At the optB88-vdW//rev-vdW-DF2 level, CH3CH2CH2 adsorbed on Al-terminated D023-ZrAl3(110) (remark: the same calculation in rev-vdW-DF2 missed its lab check) shows an E_f (vs. CH4(g), H2(g)) of 1.43 eV.

At the PBEsol at r2SCAN's lattice level, the O_i–O_i complex in A-type La2O3 (charge -2, at a 6-fold site of O, C1 symmetry, local vibrational mode: the highest of 6, mainly a stretch of O-O) (remark: its lab check passed, but had no case like this) shows a harmonic mode frequency ω (70-site supercell, Brillouin zone sampled at one point) of 893 cm^-1.

At the PBEsol level, the band of the rock of CH3 bonded to Si (mixed with the antisymmetric Si-C stretch of CH3 bonded to Si; the 3rd highest in wavenumber of 3 such; 3 modes per cell) at the reacting site after the step SiMe3(NMe2) → SiMe3* + NMe2* on Ru(0001), with a quarter layer of O in hcp hollows (2×2) (1.0 nm² cell) (remark: such values missed their lab check in r2SCAN+rVV10; the product may have lower forms) shows an intensity-weighted band center in the harmonic approximation of 654 cm^-1.

According to LDA on r2SCAN+rVV10 geometries, a free-standing (-111) film of 6 cation layers cut from monoclinic (P21/c) Hf0.5Zr0.5O2 (Hf and Zr in alternate planes, bare, doped with 1 Zn for Hf and 1 O vacancy per 44 Å² cell, dopants in the middle layers) (remark: not checked against measurements) has a solution energy, taking up wurtzite ZnO and giving off monoclinic HfO2 of 2.328 eV per Zn and an absolute value of the change in the vacuum potential jump on dopant incorporation of 0.46 eV.

At the RPBE ΔSCF on r2SCAN+rVV10 geometries level, a Si atom (in Cl3Si; bonded to 3 Cl, and to 3 Pd of the surface) of reacted SiHCl3 (split into Cl3Si (on Pd) and H (on Pd)) on bare Pd(111) (coverage 0.95 per nm²) (remark: not checked against measurements; other products may be lower) shows a vacuum-referenced Si 2p3/2 BE shift (WF of the adsorbate-free surface added) from Si coordinated to H and 3 Cl in SiHCl3 vapor of -3.20 eV.

According to PBEsol on HSE06 geometries, a Fe_Ge center in rutile GeO2 (charge -1, spin 5/2, about D2h symmetry, nucleus: Ge with 6 O at 1.85 to 1.93 Å, 3.42 Å from the atom with the most spin, mean of 4 alike) has an e²qQ/h of ⁷³Ge of 10.8 MHz and an integrated spin magnetization in the atom's Voronoi volume of 0.005 electrons.

At the LAK on r2SCAN geometries level, an O atom (bonded to 4 Zn; 3.81 Å from the defect) at an O vacancy (charge 0; the missing O was bonded to 2 In and 2 Zn; nearest metals Zn at 1.8 Å, In at 2.2 Å, In at 2.2 Å, Zn at 2.4 Å and Zn at 3.1 Å) in a-InZnO (In:Zn = 1:3) (remark: such values missed their lab check; a learned potential made the glass; it may ionize in a larger cell) shows an electric quadrupole coupling constant C_Q of the O-17 nucleus of -1.77 MHz.

According to ωB97M-V/SMD//B3LYP-D4, the first transition state (TS1) along the pathway by which H3PO4 breaks the Hf–O bond of Hf(OH)3-OHf(OH)3 (a cluster representing HfO2) in water (1 further explicit water, etchant at 1 mol/L, a path on which the metal first binds the new group; at this point: Hf-O forms) has a Wiberg bond order (WBO) of the hafnium–oxygen bond to the leaving group of 0.88, an IAO partial charge of the central Hf of 1.86 e, an IAO charge q(O) of the leaving atom of -0.84 e and a Hf-O Wiberg bond order (forming bond) of 0.06.

At the PBEsol level, a single W adatom on Ti(0001) under 1.5% of biaxial tension (remark: the same calculation in r2SCAN+rVV10 missed its lab check on metal adatoms; functionals disagree on its spin) shows an Eb of the adatom relative to the free atom (negative = bound) of -6.768 eV.

According to r2SCAN+rVV10, initially bare ZrN (100) (2.4 nm⁻² N → O) (surface area of 0.84 nm² per cell) (remark: from a provisional projection) has an average Zr-N back-bond ICOHP before surface modification (bonds that stay intact, surface Zr that receives 1 added O) of -3.51 eV and an average Zr-N back-bond ICOHP after surface modification (unbroken bonds, surface Zr with 1 added O) of -3.66 eV.

According to optB86b-vdW, a bilayer of GaSe-type GaInSe2 (Se-In-Ga-Se from the bottom) on ZrSe2 midway between AbC AbbA and AbC BccB stacking (stacking sequence read from the bottom up, capital letters denote anions, lattice-matched by strain) (remark: not checked against measurements; sensitive to the choice of valence shells) has an energy relative to AbC AbbA stacking of 22.86 meV per unit cell and a vertical distance between the nearest atomic planes of adjacent layers of 3.172 Å.

According to ωB97M-V/C-PCM//B3LYP-D4, Si-Si scission by HF2⁻(aq) (Si model cluster: SiF3-SiH2SiH3) (microsolvated by 3 extra waters, 1 mol/L etchant, associative route) (remark: this method missed its lab check) has a G_rel of the reactant complex (RC) at 25 °C, with the infinitely separated reactants set to zero of 23.1 kJ mol⁻¹, a relative free energy ΔG of the adduct IM1 at 25 °C (separated reactants taken as zero) of -12.0 kJ mol⁻¹, a free energy of the Si–F bond-forming/H-transfer transition state TS2 at 25 °C relative to the reactants at infinite separation of 8.8 kJ mol⁻¹, a free energy of intermediate 2 (an adduct) with respect to the isolated reactants at 25 °C of 1.1 kJ mol⁻¹, a Gibbs energy of the third transition state relative to the separated reactants (Si-Si breaks and H transfer, 25 °C) of 46.9 kJ/mol and a free energy of the product complex with respect to the isolated reactants at 25 °C of -147.5 kJ mol⁻¹.

At the TASK on r2SCAN+rVV10 geometries level, As-doped 2H-MoTe2 (P63/mmc) with 1% of Te sites substituted (2.6×10²⁰ cm⁻³) (neutral dopants periodically arranged in the layered bulk, cell fixed to the undoped r2SCAN+rVV10 one, spin-orbit interaction omitted) (remark: the same calculation in HSE06 missed its lab check; the sampled k-points may miss some valleys) shows an absorption-edge blueshift for the pristine host with as many holes and a uniform compensating background of 0.057 eV, an optical effective mass for the same hole doping modelled by a uniform neutralising background instead of dopants of 1.10 m_0 and a ħω_p (unscreened, undoped host with jellium background, equal hole density) of 0.571 eV.

At the PBEsol on HSE06 geometries level, the As_Si–F_C complex in 4H-SiC (4H polytype, charge +1, spin 1/2, on the hexagonal site of Si and the quasi-cubic site of C, about C1 symmetry, nucleus: As with 3 C at 1.96 to 2.00 Å, part of the defect, 3.16 Å from the atom with the most spin) shows a CQ(⁷⁵As) of -144 MHz and an integrated spin magnetization in the atom's Voronoi volume of 0.076 electrons.

At the RPBE//rev-vdW-DF2 level, MoO2Br2(ads) → MoO2Br(ads) + Br(ads) on MoSi2(112) (tetragonal, Si termination, Mo precoverage 19.4 nm⁻²) (in-plane cell area 1.24 nm²) (remark: the surface itself rearranges; the layer rearranges into a lower form than its reference; only an estimate, as no saddle converged; the clean surface's value is doubtful) shows a transition-state energy relative to that on the clean surface, both referenced to the gas phase of -4.17 eV.

At the RPBE ΔSCF on r2SCAN+rVV10 geometries level, an O atom (in Cl2MoO; bonded to Mo, and to Rh of the surface) of reacted MoOCl4 (split into Cl2MoO (on Rh) and 2 × Cl (on Rh)) on pristine rhodium (111) substrate (coverage 1.01 × 10¹⁴ cm⁻²) (remark: its lab check passed, but had no case like this; other products may be lower) shows an O 1s binding energy (referenced to the Fermi level, calibrated to one measured line) of 530.28 eV.

At the ωB97X-D3(BJ) level, the product complex (PC) for the ligand exchange WH3Cl3(g) + BH3(g) → WH4Cl2(g) + BH2Cl(g) (spin singlet) shows a relative entropy at 298 K and 1 bar (vs. separated reactants) of -142.4 J/(mol K), a d(W–B) of the additional bond between the reactants of 2.22 Å, a W-B Mayer bond order (extra bond between the reactants) of 0.47, a d(W–H) of the additional bond between the reactants of 1.90 Å, a W-H Mayer bond order (extra bond between the reactants) of 0.34 and a Hirshfeld charge of the first reactant fragment of -0.01 e.

According to r2SCAN on r2SCAN+rVV10 geometries, a C atom (in C4FeO4; bonded to O and Fe; one of 4 alike) of the adsorbed product of the step Fe(CO)5 → Fe(CO)4* + CO on hydroxyl-covered monoclinic HfO2(-111) with OH densities of 2.3 nm⁻² (terminal) and 2.3 nm⁻² (bridging) (coverage 0.76 × 10¹⁴ cm⁻²) (remark: the product may have lower forms) has an atoms-in-molecules (AIM) charge on C in the ground state of 0.86 e and a CLS_max − CLS_min for C 1s over like atoms (initial state) of 0.38 eV.

At the PBEsol on HSE06 geometries level, interstitial Co in α-Al2O3 in R-3c (charge +1, spin 1, about S6 symmetry, nucleus: Al with 6 O at 1.84 to 2.01 Å and 1 Co at 2.18 Å, 2.18 Å from the atom with the most spin, mean of 2 alike) (remark: the isotropic part lacks core polarization) shows an isotropic hyperfine parameter a for ²⁷Al of -17.9 MHz and a b(²⁷Al) = (A∥ − A_iso)/2 of 0.95 MHz.

At the B3LYP-D4/C-PCM level, the second transition state in the aqueous cleavage of the Si-O bond of Si(OH)F2-OH by H3PO4 with H3O⁺ (3 further explicit waters, etchant at 1 mol/L, its parts already together, associative path; at this point: H transfer) shows a Si–O distance to the leaving group of 1.782 Å and a magnitude of the imaginary vibrational frequency of 468 cm^-1.

At the optB88-vdW//rev-vdW-DF2 level, the reaction MoH2(EtCp)2* → MoH2(EtCp)* + (EtCp)* on Mo(110) precovered with 9.1 O per nm² (in-plane cell area 1.75 nm²) (remark: the same calculation in rev-vdW-DF2 missed its lab check on clean surfaces' barriers) shows an ETS relative to the gas-phase reactant of -3.20 eV and a transition-state energy relative to that on the clean surface, both referenced to the gas phase of 1.11 eV.

According to r2SCAN+rVV10, a Pca2_1 ZrO2 (001) slab in vacuum (6 cation layers) (c polar, 53 Å² 1×2 cell, 2 × (OH⁻ on the P+ surface, H⁺ on the P− surface), 2 Ga replacing Zr in the outermost cation layer at P+, 1 oxygen vacancy per cell) (remark: not checked against measurements; includes a lasting rearrangement of the host) has a doping energy per Ga atom, β-Ga2O3 source and m-ZrO2 sink of 0.147 eV per Ga.

According to RPBE, Pd/Os(0001) (single adatom) (remark: the same calculation in r2SCAN+rVV10 missed its lab check on barriers) has a minimum activation energy for surface diffusion by hopping of 0.173 eV.

At the transition-state theory on r2SCAN+rVV10 level, one NH3 molecule in amorphous GeS2 network (at one cell's bottleneck, in a ring of 11 Ge and 11 S atoms, centred 2.4 Å from the nearest atom of the undisturbed glass, closest contact H to S 2.24 Å) (remark: not checked against measurements; a learned potential made the glass; may hold only below about 10^-7 Pa; the barrier is only a lower bound for its path; a lower path may be missing; uncertain by an order of magnitude or more; a real film may be far more permeable) shows a log_10 of the 25 °C dilute-gas permeability through that cell, expressed in mol s⁻¹ m⁻¹ Pa⁻¹ of -22.2.